* CoPtNi2Si4 (Pm): GFN1-xTB (tight binding) (remark: doubtful: it relaxed to a cell whose proportions differ from the given one's by over 8%) GH 44.53 GPa, VRH Young's modulus 118.8 GPa, Poisson's ratio (Hill) 0.334, longitudinal wave velocity of the polycrystalline aggregate 4.981 km s⁻¹, aggregate shear-wave velocity VS 2.486 km s⁻¹, θD from the mean sound velocity 345.1 K
* Fe9Co2Mn (P4/mmm): SevenNet-0 (machine-learned potential) GH 42.55 GPa, VRH Young's modulus 120.5 GPa, stiffness matrix element C11 373.3 GPa, stiffness matrix element C12 113.6 GPa, stiffness matrix element C13 231.8 GPa, stiffness matrix element C33 255.9 GPa